DFT results

* silicon (Si) (No. 227), Au interstitial at the (111) coherent twin boundary, in the q = +1 charge state: r2SCAN (VASP) (remark: not checked against measurements) ΔE_seg, most favourable site in the fault, negative values favouring segregation -0.147 eV
* the reaction CHOH* → COH* + H* on Al-terminated Al3Ta(110): RPBE//rev-vdW-DF2 (remark: not checked against measurements) reaction energy with each species adsorbed separately 0.63 eV
* dimolybdenum nitride (Mo2N) (No. 141), freestanding 0.75-nm-thick (101)-oriented thin film, 12-layer slab, Mo-terminated on both sides, surface layer 0.94 Å above the next Mo/N layer before relaxation: RPBE on rescaled r2SCAN geometries density of states at the Fermi level 0.769 states/(eV atom)
* Mo single atom + V_S(top) in free-standing 1T-PtS2 monolayer: HSE06+rVV10 on r2SCAN+rVV10 geometries (remark: not checked against measurements; a trap on the path costs more to leave; from below, a trap on the path costs more to leave; assumes that the spin changes freely; leaving the opening costs more) penetration barrier from above, relative to the landing site 2.22 eV, penetration barrier from below, relative to the landing site 1.69 eV
* reaction C2H2* → 2 CH* on Ni-terminated δ-Ni2Si(100) (axes b < a < c): rev-vdW-DF2 (remark: the saddle has no imaginary mode on a rigid slab; the surface itself rearranges; the barrier may be too low, as DFT didn't follow the whole path) C–C separation in the transition state of the bond undergoing scission 2.17 Å, total net Bader charge of the adsorbed species in the TS geometry -1.70 e, ZPE correction to Ea,fwd -0.08 eV
* solution-phase exchange [VO2(OH)2]⁻ + C6H6O2 ⇄ [VO2(C6H5O2)(OH)]⁻ + H2O (solvent: water), ligand, in any protonation state: catecholate: LC-ωPBE-D3(BJ)/SMD//B3LYP-D4 with no outer waters (remark: not checked against measurements, and ωB97M-V/SMD's mean absolute error on binding constants is 8.1 log units) decimal logarithm of the equilibrium constant K at 25 °C 0.3
* HfF4(100), reaction Hf* + 4 F* + 2 Sn(acac)2(g) → Hf vacancy + HfF2(acac)2(g) + 2 SnF(acac)(g) at a top Hf atom (originally bonded to 6 F), surface unit cell of 1.52 nm²: r2SCAN+rVV10 (remark: this method missed its lab check on which materials etch) overall reaction energy per atom removed 2.61 eV
* wurtzite AlN with In on 8.33% of the cation sites, (0001) film at -1% biaxial strain, one quasi-random Al44In4N48 cell, lowest unconstrained path found for polarization reversal in 48 formula units: LDA (remark: not checked against measurements) polarisation switching barrier 99.8 meV per formula unit
* copper (Cu) (No. 225), substitutional-interstitial Ta-H pair (Ta on the Cu site), supercell size: 108 sites: RPBE on rescaled r2SCAN geometries (remark: not checked against measurements; only an order of magnitude, with no vibrational entropy) base-10 logarithm of the mass-action constant for pair formation at 100 °C (dilute solution, concentrations per host atom) 2.4, base-10 logarithm of the mass-action constant for pair formation at 400 °C (dilute solution, concentrations per host atom) 2.0
* monoclinic hafnium oxide, Ti_i center, charge -1, spin 1/2, about C1 symmetry, nucleus: O with 4 Hf at 2.10 to 2.25 Å, 3.24 Å from the atom with the most spin: r2SCAN on HSE06 geometries e²qQ/h for ¹⁷O -0.93 MHz, N↑ − N↓ in the atom's Voronoi cell 0.050 electrons
* gaseous TeO2F, name: fluorodioxotellurium: ωB97X-D3(BJ) smallest tellurium–oxygen internuclear separation (central atom to ligand) 1.761 Å, maximum centre-to-ligand Te–O distance 1.924 Å, r(Te-F) 1.887 Å, smallest F–Te–O valence angle 95 °, maximum bond angle θ(F-Te-O) 102 °, θ_O-Te-O 102 °
* bare TiN(100), pyrrole adsorbed, 1.16 nm² cell: transition-state theory on optB88-vdW//r2SCAN+rVV10 (remark: not checked against measurements) Arrhenius activation energy Ea,des for desorption of the intact molecule, T = 250 °C 0.67 eV, log10 of the molecular desorption rate constant in s⁻¹ at 150 °C 8.1, log10 of the molecular desorption rate constant in s⁻¹ at 250 °C 9.7, log10 of the molecular desorption rate constant in s⁻¹ at 350 °C 10.7, log10 of the molecular desorption rate constant in s⁻¹ at 450 °C 11.4
* InGaZnO4 (amorphous), O atom (bonded to 2 Ga and 1 Zn at 1.84 to 1.97 Å), quenched structure 2, no defects: HSE06 on r2SCAN geometries (remark: such values missed their lab check; a learned potential made the glass) ¹⁷O NMR quadrupolar coupling parameter C_Q -4.96 MHz
* rutile SnO2 (P42/mnm), Li on Sn's site, charge -3, no free-carrier scattering, averaged over directions: HSE06 (partly with r2SCAN force constants) + T-matrix and Boltzmann transport (remark: the same calculation in r2SCAN missed its lab check on dopants that give free carriers; the defect's scattering is probably a little low) concentration of defects at which the phonon thermal conductivity at 300 K falls by 10% 1.6e+19 cm^-3, concentration of defects at which the phonon thermal conductivity at 300 K falls by 50% 2.1e+20 cm^-3
* non-crystalline In–Ga–Zn oxide with [In]:[Ga]:[Zn] = 2:1:2, Ga atom (bonded to 4 O at 1.80 to 1.88 Å), quenched structure 4, no defects: LAK on r2SCAN geometries (remark: such values missed their lab check; a learned potential made the glass) C_Q (e²qQ/h) of ⁷¹Ga -14.9 MHz
* Ga and Lu co-doped wurtzite AlN (8.33% and 8.33% of cation sites, respectively), fully relaxed Al40Ga4Lu4N48 supercell, one special quasi-random structure: LDA (remark: not checked against measurements) lattice constant a 3.141 Å, cell parameter c 5.006 Å
* wurtzite AlN with B on 8.33% of the cation sites and Y on 8.33% of the cation sites, stress-free, one quasi-random Al40B4Y4N48 cell: PBEsol (remark: the same calculation in r2SCAN+rVV10 missed its lab check) εxx^∞ (x ⊥ c) 5.01, ε∞ parallel to c 5.13
* germanium (Ge), Hg_Ge center, net magnetization 2 μB (q = 0), 1 μB (q = -1): DD-r2SCAN (remark: the spin is unsure; depends on the cell's size; such barriers missed their lab check, and real ones can be far lower) Marcus electron-capture barrier, q = 0 1.89 eV, Marcus hole-capture barrier, q = -1 0.14 eV
* RuOF3(ads) on Ru(0001): rev-vdW-DF2 (remark: this method missed its lab check) adsorbate binding energy (negative = attractive) -4.55 eV, E_form using solid Ru and HF, H2O and H2 gases as references 0.09 eV
* non-crystalline In-Ga oxide of metal composition In:Ga = 1:2, In atom (neighbours O at 2.09, 2.12, 2.19, 2.20, 2.33 and 2.38 Å; nearest metal Ga at 3.26 Å; 6.25 Å from the defect) at an O vacancy holding one H (charge 0; as H on metal; the missing O was bonded to 1 In and 2 Ga; nearest metals Ga at 1.6 Å, Ga at 1.7 Å, In at 2.9 Å, Ga at 3.1 Å and Ga at 3.2 Å): r2SCAN (remark: not checked against measurements; a learned potential made the glass; this method's Ga and In couplings were 30 to 70% too small in two measured radicals; the isotropic part lacks core polarization; this form is never the stable one in HSE06) ¹¹⁵In Fermi contact hyperfine coupling 62.6 MHz, A_min(¹¹⁵In) (hyperfine principal value of smallest magnitude) 60.1 MHz, ¹¹⁵In HFCC (intermediate-magnitude principal component) 60.5 MHz, largest-magnitude principal value of the ¹¹⁵In hyperfine tensor 67.2 MHz
* amorphous In-Ga-Zn oxide (In:Ga:Zn = 5:1:6), In atom (bonded to 6 O; 3.99 Å from the defect) at interstitial H (charge -1; as a hydroxyl; nearest metals Zn at 2.1 Å, In at 2.4 Å, Zn at 2.5 Å, Zn at 2.6 Å and Zn at 2.9 Å): HSE06 on r2SCAN geometries (remark: such values missed their lab check, which had only other elements; a learned potential made the glass; the structure isn't a minimum in HSE06; it may ionize in a larger cell; metals trap two of the electrons, and in HSE06 such forms are almost never as stable as charge +1; includes a lasting rearrangement of the glass) C_Q(¹¹⁵In) 149 MHz
* [Cu(H2O)6]²⁺ + SO4²⁻ = [Cu(SO4)(H2O)5] + H2O (aqueous), ligand, in any protonation state: sulfate: LC-ωPBE-D3(BJ)/SMD//B3LYP-D4 with no outer waters (remark: the same calculation in ωB97M-V/SMD missed its lab check; the method's mean absolute error on like measurements is 8.8 log units) common logarithm of the equilibrium binding constant at 25 °C 12.1
* α-molybdenum disilicide (No. 139), Pd_Mo center: r2SCAN (remark: not checked against measurements) relaxation volume 2.3 Å^3, rate of change of formation energy with (001) in-plane biaxial tensile strain -82 meV/%, strain coefficient of the formation energy for uniaxial stress along [100], tension positive -31 meV/%
* aqueous cleavage of the Si-O bond of Si(OH)2-O in the ring Si(OH)2O(Si(OH)2O) (a cluster model of strained SiO2) by OH⁻, 3 additional explicit water molecules, 1 M etchant, associative pathway, not the lowest path found: LC-ωPBE-D3(BJ)/SMD//B3LYP-D4 (remark: this method missed its lab check) ΔG‡ at 25 °C (maximum rise in G from the reactants or any prior minimum) 40.3 kJ mol⁻¹